{"formula": "Nb2CrMn3Co6", "sg": "C2/m", "xc": "PET-OMat-S (machine-learned potential)", "K0 [GPa]": 178}
{"formula": "Ru2MoCrN4", "sg": "No. 187", "xc": "PBEsol", "K0 [GPa]": 347}
{"formula": "In3Al2Sb3P2", "sg": "C2/m", "xc": "PET-MAD-S 1.6 (machine-learned potential)", "K0 [GPa]": 63}
{"formula": "AgSc2CSn", "sg": "No. 123", "case": "lattice parameters set to MgSc2CSn values", "xc": "r2SCAN", "K0 [GPa]": 102}
{"formula": "PtCu8", "sg": "I4/mmm", "xc": "PET-OMat-S (machine-learned potential)", "K0 [GPa]": 153}
{"formula": "CoNiAg2", "sg": "No. 187", "xc": "MACE-MPA-0 (machine-learned potential)", "K0 [GPa]": 125}
{"formula": "La2AgGa", "sg": "No. 225", "case": "lattice parameters set to La2AgSi values", "xc": "r2SCAN", "K0 [GPa]": 62}
{"formula": "CuPtNi2Al2", "sg": "Amm2", "xc": "PET-OMat-S (machine-learned potential)", "K0 [GPa]": 162}
{"formula": "LiGeBiSe3", "sg": "P3m1", "xc": "HSE06", "K0 [GPa]": 39}
{"formula": "Mn5Co", "sg": "Cmmm", "xc": "MEAM (force field)", "K0 [GPa]": 148}
{"formula": "V2TaC2", "sg": "No. 15", "xc": "r2SCAN", "K0 [GPa]": 237}
{"formula": "ordered K0.5Rb2.5CuBr2", "sg": "No. 12", "case": "lattice parameters set to KRb5Au2Br4 values", "xc": "r2SCAN", "K0 [GPa]": 12}
{"formula": "CaI2", "sg": "Pnma", "xc": "CHGNet 0.3.0+D3(BJ) (machine-learned potential)", "K0 [GPa]": 18}
{"formula": "Hf2CN4", "sg": "P-3m1", "xc": "PBEsol", "K0 [GPa]": 181}
{"formula": "fcc Cu", "xc": "r2SCAN", "K0 [GPa]": 161, "experiment": "bulk modulus 138 GPa (293 K, 99.9% purity)"}
{"formula": "HfZr2N3", "sg": "No. 11", "xc": "MACE-MPA-0 (machine-learned potential)", "K0 [GPa]": 257}